DFT-HSE06 run on Zr3SnSi (zirconium tin silicide) (space group Cmmm) finished: average DOS within approximately ±0.2 eV of the Fermi level = 0.548 states/eV per atom
GAM run on MgLa2ZrO6 (magnesium lanthanum zirconium oxide) (space group R-3), +0.5% equibiaxial strain in (0001) finished: mean atomic volume = 13.8 Å³/atom
DFT-HSE06 run on intermetallic Mg3LiCu2 (space group P4/mmm) finished: calculated Eg = 0.00 eV
DFT (LDA) run on Ir2NbVO8 (iridium niobium vanadium oxide) (space group Pmmm) finished: mean atomic volume = 10.4 Å³/atom
DFT (LDA) run on intermetallic MnNi7 (space group Fm-3m) finished: average DOS within approximately ±0.2 eV of the Fermi level = 1.464 states/eV per atom, spin polarization P close to the Fermi level = -41.42 %, highest spin magnetic moment among all atomic sites = 2.848 μB
SevenNet-0 (machine-learned potential) run on D022 VPt3, under uniaxial strain of -1% in the [001] direction finished: ΔE vs. the undeformed cell = 0.543 meV atom⁻¹, uniaxial tensile stress (negative in compression) = -1.139 GPa
DFT-r2SCAN run on Sn3SeTe2 (space group P-3m1) (remark: without LO-TO splitting) finished: highest Γ-point phonon frequency = 141 cm-1
DFT-r2SCAN run on rhombohedral BaBiO3, under uniaxial strain of -3% in the [0001] direction finished: calculated min. direct gap = 1.307 eV
PET-OMat-S (machine-learned potential) run on Pt4Ge (platinum germanide) (space group P-1) finished: wavenumber of the lowest-lying optical phonon at the Brillouin zone centre (negative if imaginary) = 49.02 cm-1
DFT-r2SCAN run on BeZnSe2 (beryllium zinc selenide) (space group Pm) finished: mean atomic volume = 19.9 Å³/atom
DFT-r2SCAN run on TaTiSi4 (space group P2/c), +1.5% biaxial strain in the (100) plane, other dimensions held finished: avg. NN distance rNN = 2.557 angstrom, minimum first-shell coordination distance d_min of Ta = 2.605 angstrom, longest Ta bond length in the first coordination shell = 3.293 angstrom
PET-MAD-S 1.6+D3(BJ) (machine-learned potential) run on Al7PSb6 (space group I-4m2) finished: mean atomic volume = 27.7 Å³/atom